PET-OMat-S (machine-learned potential) run on HgZnTe2 (P63mc, no. 186) finished: formation energy = -0.3 eV/atom
LDA run on VSnS4 (P2/m, no. 10), uniaxial strain ε = +0.8% along [001] finished: magnetic moment = 0.1 μB/atom
PBE+D3(BJ) run on WReS4 (Pm, no. 6) finished: density of states within about 0.4 eV of the Fermi level = 0.297 states/eV per atom
MS2 run on CoNiGeSi (P21, no. 4), (100) plane strained biaxially by -1.5% (remark: doubtful: it includes the strain energy of another functional's geometry) finished: energy relative to the unstrained cell = -5.958 meV/atom
PBEsol run on ZrNb2IrSi4 (Pm, no. 6) finished: volume = 15 Å³/atom
RPBE run on RbCdF3 (Pm-3m, no. 221) finished: volume = 19 Å³/atom
HSE06 run on GeSb2O6 (R3, no. 146) finished: calculated band gap = 2.4 eV
PBEsol run on Ba2HfRuO6 (Fm-3m, no. 225), uniaxial strain ε = +1.5% along [001] finished: magnetic moment = 0.2 μB/atom